Simulation summary

TaWCN (space group P-6m2) was studied in DFT (PBEsol), where its C33 equals 843.9 GPa, its C44 equals 250.4 GPa, its Poisson's ratio (Voigt–Reuss–Hill average) equals 0.227, its aggregate compressional wave velocity V_P equals 6.730 km s⁻¹, its S-wave velocity of the polycrystalline material equals 4.000 km s⁻¹ and its Debye temperature from elastic constants equals 601.6 K. Nb5W4Al (space group P4/mmm) was studied in DFT (PBEsol), where its C33 equals 340.9 GPa, its C44 equals 78.89 GPa, its Poisson's ratio (Voigt–Reuss–Hill average) equals 0.328, its aggregate compressional wave velocity V_P equals 5.234 km s⁻¹, its S-wave velocity of the polycrystalline material equals 2.648 km s⁻¹ and its Debye temperature from elastic constants equals 347.2 K. YNi4ZnSn2 (space group R-3m) was studied in DFT (PBEsol), where its C33 equals 132.1 GPa, its C44 equals 44.23 GPa, its Poisson's ratio (Voigt–Reuss–Hill average) equals 0.346, its aggregate compressional wave velocity V_P equals 4.571 km s⁻¹, its S-wave velocity of the polycrystalline material equals 2.220 km s⁻¹ and its Debye temperature from elastic constants equals 297.9 K. Ni3CuAl2 (space group P4/mmm) was studied in r2SCAN meta-GGA, where its C33 equals 203.5 GPa, its C44 equals 132.2 GPa and its Poisson's ratio (Voigt–Reuss–Hill average) equals 0.369. Y3RhGa3Sn2 (space group P-62m) was studied in DFT (PBEsol), where its C33 equals 159.9 GPa, its C44 equals 74.73 GPa, its Poisson's ratio (Voigt–Reuss–Hill average) equals 0.241, its aggregate compressional wave velocity V_P equals 4.570 km s⁻¹, its S-wave velocity of the polycrystalline material equals 2.670 km s⁻¹ and its Debye temperature from elastic constants equals 319.1 K. Within rev-vdW-DF2, BaPdGeSi2 (space group I4mm) is found to have a C33 of 115.1 GPa, a C44 of 46.69 GPa, a Poisson's ratio (Voigt–Reuss–Hill average) of 0.262, an aggregate compressional wave velocity V_P of 4.697 km s⁻¹, a S-wave velocity of the polycrystalline material of 2.667 km s⁻¹ and a Debye temperature from elastic constants of 319.6 K. Hf4Ti3C3N4 (space group R3m) was studied in DFT (PBEsol), where its C33 equals 491.8 GPa, its C44 equals 203.1 GPa and its Poisson's ratio (Voigt–Reuss–Hill average) equals 0.212. LaPt3B (space group P4mm) was studied in HSEsol, where its C33 equals 280.1 GPa, its C44 equals 59.55 GPa and its Poisson's ratio (Voigt–Reuss–Hill average) equals 0.337. CuGePS (space group R3m) was studied in DFT (PBEsol), where its C33 equals 178.1 GPa, its C44 equals 39.90 GPa, its Poisson's ratio (Voigt–Reuss–Hill average) equals 0.299, its aggregate compressional wave velocity V_P equals 5.647 km s⁻¹, its S-wave velocity of the polycrystalline material equals 3.022 km s⁻¹ and its Debye temperature from elastic constants equals 380.4 K. Within HSE06 hybrid DFT, Ta3W4N7 (space group P-6m2) is found to have a C33 of 802.1 GPa, a C44 of 175.5 GPa and a Poisson's ratio (Voigt–Reuss–Hill average) of 0.267. Within HSE06 hybrid DFT, MgTiTa (space group P4/nmm) is found to have a C33 of 92.27 GPa, a C44 of 75.67 GPa and a Poisson's ratio (Voigt–Reuss–Hill average) of 0.246. Within DFT (PBEsol), VRh3Ga2 (space group P4/mmm) is found to have a C33 of 300.5 GPa, a C44 of 120.5 GPa, a Poisson's ratio (Voigt–Reuss–Hill average) of 0.311, an aggregate compressional wave velocity V_P of 5.905 km s⁻¹, a S-wave velocity of the polycrystalline material of 3.092 km s⁻¹ and a Debye temperature from elastic constants of 434.2 K. Fr3K2AgP2 (space group R-3m) was studied in DFT (PBEsol), where its C33 equals 42.68 GPa, its C44 equals 6.32 GPa, its highest Γ-point phonon frequency of the simulation cell equals 261.1 cm-1, its Poisson's ratio (Voigt–Reuss–Hill average) equals 0.304, its aggregate compressional wave velocity V_P equals 2.385 km s⁻¹ and its S-wave velocity of the polycrystalline material equals 1.266 km s⁻¹. Within AM05, Cs2GeCl4Br2 (space group I4/mmm) is found to have a C33 of 14.05 GPa, a C44 of 6.32 GPa, a Poisson's ratio (Voigt–Reuss–Hill average) of 0.260, an aggregate compressional wave velocity V_P of 2.220 km s⁻¹, a S-wave velocity of the polycrystalline material of 1.264 km s⁻¹ and a Debye temperature from elastic constants of 130.7 K. Within DFT (PBEsol), TiPdIn (space group P-62m) is found to have a C33 of 148.9 GPa, a C44 of 58.66 GPa, a Poisson's ratio (Voigt–Reuss–Hill average) of 0.332, an aggregate compressional wave velocity V_P of 4.840 km s⁻¹, a S-wave velocity of the polycrystalline material of 2.427 km s⁻¹ and a Debye temperature from elastic constants of 315.7 K. Sc2SnN (space group P63/mmc) was studied in DFT (PBEsol), where its C33 equals 230.0 GPa, its C44 equals 75.54 GPa, its Poisson's ratio (Voigt–Reuss–Hill average) equals 0.221, its aggregate compressional wave velocity V_P equals 6.332 km s⁻¹, its S-wave velocity of the polycrystalline material equals 3.789 km s⁻¹ and its Debye temperature from elastic constants equals 490.1 K. TiPtAu (space group P4/nmm) was studied in DFT (PBEsol), where its C33 equals 327.4 GPa, its C44 equals 81.87 GPa and its Poisson's ratio (Voigt–Reuss–Hill average) equals 0.381. Ta4Nb3N7 (space group P-6m2) was studied in N12, where its C33 equals 850.6 GPa, its C44 equals 245.4 GPa and its Poisson's ratio (Voigt–Reuss–Hill average) equals 0.203. Within DFT (PBEsol), LaScTiIr2 (space group I-4m2) is found to have a C33 of 185.4 GPa, a C44 of 8.89 GPa, a Poisson's ratio (Voigt–Reuss–Hill average) of 0.438, an aggregate compressional wave velocity V_P of 3.892 km s⁻¹, a S-wave velocity of the polycrystalline material of 1.292 km s⁻¹ and a Debye temperature from elastic constants of 160.2 K. Hf3C2Si (space group P63/mmc) was studied in DFT (PBEsol), where its C33 equals 347.0 GPa, its C44 equals 158.9 GPa and its Poisson's ratio (Voigt–Reuss–Hill average) equals 0.205. Within DFT (PBEsol), Ga8N3As4Sb (space group P3m1) is found to have a C33 of 180.5 GPa, a C44 of 34.75 GPa and a Poisson's ratio (Voigt–Reuss–Hill average) of 0.308. Within DFT (PBEsol), V3C2 (space group P4/mbm) is found to have a C33 of 538.4 GPa, a C44 of 198.2 GPa, a highest Γ-point phonon frequency of the simulation cell of 613.5 cm-1, a Poisson's ratio (Voigt–Reuss–Hill average) of 0.241, an aggregate compressional wave velocity V_P of 9.339 km s⁻¹ and a S-wave velocity of the polycrystalline material of 5.455 km s⁻¹. Within DFT (PBEsol), Ti3VC2P2 (space group P3m1) is found to have a C33 of 383.6 GPa, a C44 of 203.5 GPa, a Poisson's ratio (Voigt–Reuss–Hill average) of 0.259, an aggregate compressional wave velocity V_P of 8.690 km s⁻¹, a S-wave velocity of the polycrystalline material of 4.957 km s⁻¹ and a Debye temperature from elastic constants of 719.8 K. MgW4Ir5 (space group P4/mmm) was studied in DFT (PBEsol), where its C33 equals 400.1 GPa, its C44 equals 197.1 GPa, its Poisson's ratio (Voigt–Reuss–Hill average) equals 0.259, its aggregate compressional wave velocity V_P equals 5.111 km s⁻¹, its S-wave velocity of the polycrystalline material equals 2.916 km s⁻¹ and its Debye temperature from elastic constants equals 393.4 K. Within DFT (PBEsol), Nb2PtAl3 (space group P63/mmc) is found to have a C33 of 339.4 GPa, a C44 of 106.3 GPa, a Poisson's ratio (Voigt–Reuss–Hill average) of 0.247, an aggregate compressional wave velocity V_P of 6.242 km s⁻¹, a S-wave velocity of the polycrystalline material of 3.616 km s⁻¹ and a Debye temperature from elastic constants of 480.3 K. BaCaZn (space group P4/mmm) was studied in DFT (PBEsol), where its C33 equals 29.48 GPa, its C44 equals 13.24 GPa and its Poisson's ratio (Voigt–Reuss–Hill average) equals 0.228. Zr3NbTe8 (space group R-3m) was studied in rVV10, where its C33 equals 42.58 GPa, its C44 equals 4.88 GPa and its Poisson's ratio (Voigt–Reuss–Hill average) equals 0.309. Zr2Nb2C3 (space group R-3m) was studied in DFT (PBEsol), where its C33 equals 323.3 GPa, its C44 equals 52.78 GPa, its Poisson's ratio (Voigt–Reuss–Hill average) equals 0.307, its aggregate compressional wave velocity V_P equals 6.697 km s⁻¹, its S-wave velocity of the polycrystalline material equals 3.536 km s⁻¹ and its Debye temperature from elastic constants equals 497.4 K. Mg3PdAl3Ge2 (space group P-62m) was studied in r2SCAN meta-GGA, where its C33 equals 134.2 GPa, its C44 equals 43.82 GPa, its Poisson's ratio (Voigt–Reuss–Hill average) equals 0.272, its aggregate compressional wave velocity V_P equals 5.814 km s⁻¹, its S-wave velocity of the polycrystalline material equals 3.253 km s⁻¹ and its Debye temperature from elastic constants equals 415.1 K. Within DFT (PBEsol), Ti4AuN3 (space group P63/mmc) is found to have a C33 of 410.4 GPa, a C44 of 96.35 GPa and a Poisson's ratio (Voigt–Reuss–Hill average) of 0.282. Within DFT (PBEsol), LaYSbBi (space group R3m) is found to have a C33 of 83.41 GPa, a C44 of 49.33 GPa and a Poisson's ratio (Voigt–Reuss–Hill average) of 0.271. Within DFT (PBEsol), Sc2NiAl4Si2 (space group I4/mmm) is found to have a C33 of 227.8 GPa, a C44 of 55.93 GPa, a Poisson's ratio (Voigt–Reuss–Hill average) of 0.250, an aggregate compressional wave velocity V_P of 7.385 km s⁻¹, a S-wave velocity of the polycrystalline material of 4.263 km s⁻¹ and a Debye temperature from elastic constants of 556.3 K.